{"formula": "Mn substituting for Sc at the Σ5 (310)[001] symmetric tilt grain boundary in L12 Al3Sc", "case": "0.95 solute atoms per nm²", "xc": "r²SCAN", "remark": "not checked against measurements", "lowest segregation energy relative to the same kind of site in bulk Al3Sc (negative if bound) [eV]": -0.40}